Simulation summary

With ωB97M-V/C-PCM//B3LYP-D4, we obtain for aqueous-phase HF attack on a GeH(GeH3)2–H cluster representing germanium with cleavage of the Ge–H bond (1 further explicit water, etchant at 1 mol/L, direct path with no adduct) (remark: this method missed its lab check) a reactant-complex free energy at 25 °C, referenced to the free reactants of 38.0 kJ mol⁻¹, a free energy change at 25 °C from the separate reactants to the transition state for Ge-F bond making, Ge-H bond breaking and H transfer of 177.0 kJ mol⁻¹ and a Gibbs energy ΔG of the post-reactive complex relative to the reactants at infinite separation (25 °C) of 21.4 kJ mol⁻¹.
Calculations on the surface reaction CH4_ads → CH3_ads + H_ads on NiAl(110), Al/Ni termination with rev-vdW-DF2 (remark: this method missed its lab check) yield a forward barrier Ea,fwd, referenced to the adsorbed reactant of 1.36 eV and a transition-state energy referenced to the vapour-phase reactant of 1.25 eV.
With r2SCAN+rVV10//rev-vdW-DF2, we obtain for the reaction HCl* + O* → OH* + Cl* on Ni/Si-terminated NiSi(010) (axes b < a < c) (remark: the same calculation in rev-vdW-DF2 missed its lab check) a reaction barrier referenced to the separately adsorbed reactants of 0.00 eV.
Calculations on an O atom (bonded to 1 In and 3 Zn; 3.11 Å from the defect) at an O vacancy (charge 0; the missing O was bonded to 2 In and 2 Zn; nearest metals Zn at 2.1 Å, In at 2.3 Å, Zn at 2.3 Å, In at 2.5 Å and Zn at 2.9 Å) in a-In–Ga–Zn–O with cation ratio In:Ga:Zn = 5:1:6 with r²SCAN (remark: such values missed their lab check; a learned potential made the glass; it may ionize in a larger cell) yield a ¹⁷O NMR quadrupolar coupling parameter C_Q of 1.88 MHz and a quadrupolar asymmetry of 0.81.
Calculations on a free pair of neutral copper and barium atoms (lowest-energy spin-unrestricted solution found) with scalar-relativistic r2SCAN yield an expectation value of S² at a separation of 2.2 Å of 0.75 and an expectation value of S² at a separation of 2.4 Å of 0.75.
Calculations on a Ga atom (bonded to 4 O; 2.94 Å from the defect) at an O vacancy holding two H (charge +2; as one H on metal and a hydroxyl; the missing O was bonded to 1 In, 1 Ga and 1 Zn; nearest metals In at 2.0 Å, Ga at 2.0 Å, Zn at 2.5 Å, Zn at 2.9 Å and Ga at 2.9 Å) in amorphous InGaZnO4 (cooled at 3 K/ps) with LAK on r2SCAN geometries (remark: such values missed their lab check; a learned potential made the glass) yield a C_Q(⁷¹Ga) of 22.8 MHz.
With HSE06 on r2SCAN+rVV10 geometries, we obtain for tetragonal (P42/nmc) HfO2 with Gd on 12.5% of the cation sites, Ge on 6.25% of the cation sites and compensating vacancies on 3.12% of the O sites (stress-free, one quasi-random Hf26Gd4Ge2O62 cell) (remark: the same calculation in r2SCAN+rVV10 missed its lab check; the tetragonal cell is distorted, and is tetragonal only on average) a ΔE relative to the polar Pca2_1 phase of -39.1 meV per formula unit.
Calculations on gaseous Pt(CH2CHCH2)2 with PBE0-D3(BJ) yield a magnitude of the electric dipole moment, μ of 0.32 D, an E(HOMO) of -6.07 eV, a calculated HOMO-LUMO gap of 5.79 eV, a zero-point energy of 373.3 kJ mol⁻¹ and a standard-state entropy at 298 K of 364 J/(mol K).